First-principles data

We ran r²SCAN with the RPA's correction on a neutral V_Mn center in MnRhAl2 in I4/mmm and found that its RPA-corrected E_f(V_Mn) is -0.10 eV.

We ran r²SCAN with the RPA's correction on a neutral V_Mn center in Mn3Co8Si5 in Pm-3m and found that its RPA-corrected E_f(V_Mn) is 1.67 eV.